DFT results

Within GGA-PBE, a two-dimensional structure of WNbS3Se is found to have a density of states within about 0.2 eV of the Fermi level of 0.523 states/eV per atom and a mean in-plane Young's modulus of the sheet of 108.8 N/m.